Na2ZnMnO4 (space group P-6m2)
functional: SevenNet-l3i5 (machine-learned potential)
remark: without LO-TO splitting
highest optical phonon frequency at Γ: 447 cm^-1

ordered Sn₀.₅Ge₁.₅SiAs₄ (space group Pm, monoclinic)
functional: LDA
D(E) averaged from about 0.4 eV below to about 0.4 eV above E_F: 0.233 states/eV per atom

Ge2SbGaTe5 (space group P3m1)
functional: rev-vdW-DF2
volume per atom: 28.4 A^3/atom

tungsten mononitride (space group P6₃mc, hexagonal)
functional: PBE
D(E) averaged from about 0.4 eV below to about 0.4 eV above E_F: 0.388 states/eV per atom

Mn₃Co₃Pt₂ (space group P4mm, tetragonal), -2% biaxial strain in the (001) plane
functional: rVV10
remark: not the ground state
net magnetic moment μ: 1.75 Bohr magnetons per atom

ordered Hg₀.₈Mg₀.₂Se₀.₂Te₀.₈ (space group R3m, rhombohedral)
functional: PET-OMAD-S (machine-learned potential)
min. optical phonon freq. at Γ (imag. as negative): 12.48 cm^-1

ordered Mg₀.₇₅Zn₀.₂₅O (space group R-3m, rhombohedral), -1% uniaxial strain along [11-20]
functional: rigid-ion Morse (force field)
E_strain: 0.789 meV per atom
uniaxial stress σ (positive in tension): -2.707 GPa

Ca6AuSiN2 (space group Fm-3m), on the lattice of Ca6SiGeN2
functional: r2SCAN
Poisson's ratio (Voigt–Reuss–Hill average): 0.237
polycrystalline longitudinal sound velocity: 5.558 km s⁻¹
transverse wave speed c_T in a polycrystalline solid: 3.264 km s⁻¹
elastic-constant Debye temperature T_D: 384.7 K

TiTa₂Si₆ (space group C222, orthorhombic), -2% uniaxial strain along [010]
functional: PBE
longest Si bond length in the first coordination shell: 2.826 angstrom
mean strain normal to the load axis: 0.291 %

WS2, sheet, +1% uniaxial strain in its plane, at right angles to a shortest lattice vector
functional: PBEsol
mean nearest-neighbor separation: 2.399 angstrom
thickness d from the bottommost to the topmost atom: 3.126 angstrom
shortest bond length from W to its first coordination sphere: 2.399 angstrom
longest W bond length in the first coordination shell: 2.407 angstrom
in-plane transverse strain: -0.197 %

In2PAs (space group P-4m2), +1% biaxial strain in the (001) plane, other dimensions held
functional: PBEsol
E_strain: 1.714 meV per atom
half-trace of the in-plane stress tensor (compression negative): 1.254 GPa

ordered PbS₀.₂₅Se₀.₅Te₀.₂₅ (space group Pm, monoclinic)
functional: SevenNet-0 (machine-learned potential)
remark: doubtful: it includes the strain energy of another functional's geometry
formation energy from the elements: -0.51 eV per atom

ordered Sc₀.₂₅In₀.₂₅Al₀.₅N (space group Cmmm, orthorhombic)
functional: PBEsol
density ρ: 5.418 g/cm³
mean nearest-neighbor separation: 2.162 angstrom

rock-salt RbI (space group Fm-3m), at 1 GPa
functional: PBEsol
bulk modulus: 16 GPa
expt.: RbI (NaCl structure, Fm-3m) at ambient pressure: bulk modulus = 10.49 GPa (ultrasonic)

NiIn₄ (space group I4/mmm, tetragonal)
functional: SevenNet-l3i5 (machine-learned potential)
volume per atom: 22.6 A^3/atom

ordered Mg₀.₅Zn₀.₅O (space group P4/mmm, tetragonal), -4.5% uniaxial strain along [100], other dimensions held
functional: PBEsol
mean nearest-neighbor separation: 2.077 angstrom
shortest bond length from Mg to its first coordination sphere: 2.077 angstrom
longest Mg bond length in the first coordination shell: 2.119 angstrom

V₄GaTe₈ (space group F-43m, cubic)
functional: r2SCAN
calculated band gap: 0.00 eV

Al₃V₃N₈ (space group R-3m, rhombohedral)
functional: PBE
lattice constant a: 5.817 angstrom
unit-cell edge length c: 14.08 angstrom
density ρ: 4.175 g/cm³
mean nearest-neighbor separation: 1.882 angstrom

ordered In₀.₅Ga₀.₅P₀.₂₅Sb₀.₂₅As₀.₅ (space group C2, monoclinic), at 2 GPa
functional: PBE+D3
remark: doubtful: the gap is so narrow that the bands may be crossed or inverted
calculated E_g^dir: 0.085 eV

Na₂PtO₆ (space group R-3, rhombohedral)
functional: HSE06@PBE
calculated band gap: 2.80 eV

VZr₃N₄ (space group Cmmm, orthorhombic)
functional: PET-OMat-S (machine-learned potential)
Voigt–Reuss–Hill shear modulus: 126.2 GPa
polycrystalline Young's modulus (Hill): 320.9 GPa
Poisson's ratio (Voigt–Reuss–Hill average): 0.272
polycrystalline longitudinal sound velocity: 7.628 km s⁻¹
transverse wave speed c_T in a polycrystalline solid: 4.272 km s⁻¹
elastic-constant Debye temperature T_D: 628.5 K

LaLuO3 (space group P3m1), at 4 GPa
functional: PBE+D3(BJ)
calculated E_g^dir: 4.510 eV
expt.: LaLuO3 (perovskite, Pnma) at ambient pressure: optical gap = 5.6 eV

YV₂Fe₄Si₆ (space group Cmcm, orthorhombic)
functional: PBE
formation energy from the elements: -0.47 eV per atom

indium monosulfide (space group R3m, rhombohedral)
functional: PBE+D3(BJ)
stiffness matrix element C33: 35.26 GPa
stiffness matrix element C44: 11.25 GPa